[r²SCAN on r²SCAN+rVV10 geometries] amorphous SiO₂ surface at a coverage of 4.1 OH per nm², C atom (in CO2; bonded to 2 O, and to O of the surface) of reacted CO2 (inserted into a surface Si-O bond), adsorbate coverage of 0.69 per nm² (remark: one small patch, and a learned potential made the glass; the surface is metastable, as it has a lower form; other products may be lower): Bader charge of C (ground state) = 2.30 e
[r²SCAN on r²SCAN+rVV10 geometries] adsorbate-free Ru(0001), C atom (bonded to 3 H and N; one of 6 alike) of intact adsorbed SiH(NMe2)3, adsorbate coverage of 0.99 per nm² (remark: at best metastable, as a reacted form is lower): Bader charge of C (ground state) = 0.23 e, Bader charge of C (with the core hole, counting its charge) = -0.82 e, adsorbate's gain of Bader electrons with the core hole (which overstates the charge transfer) = 0.56, range of the initial-state C 1s shifts over the like atoms (highest less lowest) = 0.17 eV
[r²SCAN on r²SCAN+rVV10 geometries] bare monoclinic HfO2(-111), C atom (bonded to O and 2 C, and to O of the surface) of intact adsorbed acetylacetone (enol), coverage 0.76 per nm² (remark: at best metastable, as a reacted form is lower): Bader charge of C (ground state) = 1.01 e, Bader charge of C (with the core hole, counting its charge) = -0.06 e, adsorbate's gain of Bader electrons with the core hole (which overstates the charge transfer) = 0.68